Zn4SeS3 (space group P-43m), Mg on Zn's site, an ordered alloy; DD-RSH-CAM; closest magnesium–sulfur distance, charge state 0: 2.40 Å; magnitude of the Mg displacement from its lattice site for defect charge 0: 0.02 Å